Calculated properties

tetragonal Ti₄Ru₅Al (space group P4/mmm, #123); DFT (r2SCAN); bare conduction-electron plasma energy Ep: 4.21 eV; lowest unscreened intraband plasma energy over electric-field directions: 3.05 eV; position of the lowest plasmon resonance: 14.89 eV; absorptance averaged over the solar spectrum in the opaque limit: 45 %; visible light transmission (VLT) through a 10 nm film: 11 %; spectral extent of optical hyperbolicity: 0.00 eV
orthorhombic Y₃RuZn (space group Fmmm, #69); DFT (r2SCAN); bare conduction-electron plasma energy Ep: 3.04 eV; lowest unscreened intraband plasma energy over electric-field directions: 2.68 eV; position of the lowest plasmon resonance: 12.61 eV; LSPR quality factor −ε′/ε″ (λ = 633 nm): 0.04; absorptance averaged over the solar spectrum in the opaque limit: 43 %; visible light transmission (VLT) through a 10 nm film: 26 %